Simulation summary

Q: What does PBEsol on HSE06 geometries give for the (Ga_Al–La_Al) defect complex in corundum (Al2O3) (charge -1, spin 1/2, about C1 symmetry, nucleus: La with 10 O at 2.13 to 3.04 Å, part of the defect, 3.31 Å from the atom with the most spin) (remark: this charge is never the stable one; the isotropic part lacks core polarization)?
A: The A_iso(¹³⁹La) is 24.8 MHz and the b(¹³⁹La) (A∥ = a_iso + 2b) is 0.77 MHz.

Task: estimate the r2SCAN+rVV10 result for the band of the bend of CH bonded to two C and Rh (mixed with the in-plane vibration of H bonded to three Rh; the 6th highest in wavenumber of 6 such; 5 modes per cell) at the reacting site before the step C5H5* + H* → CpH (earlier: CpH dissociates at a bond to H) on bare Rh(111) (1.0 nm² cell) (remark: not checked against measurements).
Answer: infrared intensity I_⊥ (per cell, field perpendicular to the surface plane) 20 km/mol

Task: estimate the r2SCAN + T-matrix and Boltzmann transport result for an As_O center in corundum-type Ga2O3 (q = +5, As relaxed off-site to a vacancy–interstitial-like geometry, no electron–phonon scattering, defect density 1e20 cm⁻³, isotropic average) (remark: this method missed its lab check on dopants that give free carriers; the defect's scattering is probably a little low; rough, as a distortion around the defect is nearly unstable).
Answer: phonon thermal conductivity at 200 K 11.7 W/m-K, phonon thermal conductivity at 400 K 7.35 W/m-K and phonon thermal conductivity at 600 K 5.52 W/m-K

Q: What does HISS give for interstitial oxygen near the interface between Si2N2O and Si(001) (interface 2, 0.6 Å deep in Si, 2 bonded Si neighbours when charged 0, 2 when charged -2) (remark: one site in one model; its rebonding leaves an atom further out short of a bond; the defect moves or rebonds away from this site; the same calculation in HSE06 missed its lab check)?
A: The U_eff (q = -1) is -4.62 eV.

Q: What does harmonic transition-state theory on r2SCAN+rVV10//rev-vdW-DF2 give for the reaction AlH2(acac)* → AlH(acac)* + H* on Al-terminated Ni2Al3(10-11) (acac: acetylacetonate) (remark: the same calculation in rev-vdW-DF2 missed its lab check on barriers; a bond is so stretched that an adsorbate may be little more than its pieces)?
A: The log10(k_f/s⁻¹) at 200 °C is 8.5, the log10(k_f/s⁻¹) at 300 °C is 9.3 and the log10(k_f/s⁻¹) at 400 °C is 9.9.

Q: What does HSE06 give for an O vacancy near the SiO2/Si(001) interface (model 3) (0.9 Å into the Si from interface 1, total charge 0, reaction: Si-Si + H2 → Si-H + H-Si) (remark: one path at one site in one model; not checked against measurements)?
A: The initial-state energy relative to the isolated neutral site and gas-phase H2 is 0.18 eV, the relative energy of the transition state (zero: separated neutral site and H2 gas molecule) is 1.65 eV and the formation energy of the final state from the neutral site and gas-phase H2 is -0.42 eV.

Q: What does r2SCAN+rVV10 give for the band of the Si-O stretch of O bonded to Hf and Si (mixed with the Hf-O stretch of O bonded to Hf and Si; one mode per cell) at the reacting site after the step O-HfCl3* + H2S → O-HfCl2(SH)* + HCl (earlier: HfCl4 binds at O-H and loses Cl as HCl) on Q³ α-cristobalite SiO2(101) surface (4.9 SiOH nm⁻²) (slab model with a cell area of 1.6 nm²) (remark: the product may have lower forms)?
A: The average interatomic distance in the bonds that stretch is 1.617 angstrom, the longitudinal Cartesian force constant between the bonded atoms is 24.0 eV/Å² and the assigned motion's contribution to the vibrational band is 52 %.

Q: What does rev-vdW-DF2//r2SCAN+rVV10 give for the reaction Hf* + F* + Si(CH3)3(OCH3)(g) → Hf(OCH3)* + SiF(CH3)3(g) at a top Hf atom (originally bonded to 6 F) on HfF4(-111) slab (in-plane supercell area: 1.78 nm2) (remark: not checked against measurements)?
A: The ΔE_uptake of the ligand is -0.48 eV.

Task: estimate the B3LYP-D4/C-PCM result for the solute GaF2(H2O)-NHGa(OH)2(H2O) in liquid H2O (dash indicates the target bond, before onset of attack).
Answer: Ga–N distance to the leaving group 1.954 angstrom

Q: What does RPBE on rescaled r2SCAN geometries give for one Ar atom captured by the N monovacancy in ZrN (Fm-3m) (Ar with 6 Zr and 12 N neighbors, including vacancy formation, chemical potentials from gaseous Ar and pure N) (remark: not checked against measurements)?
A: The solution energy E_sol excluding zero-point energy is 11.09 eV and the dissolution energy with r2SCAN zero-point correction is 11.13 eV.

Task: estimate the r2SCAN result for interstitial N atom in the vicinity of the SiO2/Si3N4 interface (1.1 Å into the amorphous SiO2 from interface 2, bonded to 1 N + 1 Si at charge +1, bonded to 3 Si at charge -3, Fermi level at the VBM of amorphous Si3N4, against N2 molecules) (remark: one site in one model; not checked against measurements).
Answer: formation energy of the 0 charge state 3.73 eV and formation energy of the -1 charge state 3.25 eV

Task: estimate the RPBE-D3//r2SCAN+rVV10 result for EtSH adsorbed on bare zinc-blende ZnS(110) (coverage 0.82 per nm², intact) (remark: the same calculation in r2SCAN+rVV10 missed its lab check).
Answer: adsorbate binding energy E_b (more negative = stronger binding) -0.93 eV